At the HSE06 level, In on Ge's site next to a vacancy of Ge in diamond-cubic Ge in Fd-3m (at the measured lattice, charge 0, spin 1/2, about C2h symmetry, nucleus: Ge with 4 Ge at 2.45 to 2.49 Å, 2.49 Å from the atom with the most spin, mean of 2 alike) (remark: probably depends on the cell's size; sensitive to the k-mesh; rough, as it's sensitive to the k-mesh; the isotropic part lacks core polarization) shows a ⁷³Ge A-tensor principal component with the smallest absolute value of -6.64 MHz, an intermediate-magnitude principal value of the ⁷³Ge hyperfine tensor of -7.05 MHz and a ⁷³Ge principal hyperfine coupling constant (largest in magnitude) of -7.83 MHz.
At the HSE06 level, the complex formed by a substitutional N impurity at the O site and a substitutional Hf impurity at the Ge site (N_{O}–Hf_{Ge}) in α-quartz GeO2 in No. 152 (charge +1, spin 1, about C1 symmetry, nucleus: Ge with 3 O at 1.73 Å and 1 N at 1.90 Å, 1.9 Å from the atom with the most spin) (remark: the isotropic part lacks core polarization) shows a ⁷³Ge A-tensor principal component with the smallest absolute value of 15.5 MHz, an intermediate-magnitude principal value of the ⁷³Ge hyperfine tensor of 15.8 MHz and a ⁷³Ge principal hyperfine coupling constant (largest in magnitude) of 17.4 MHz.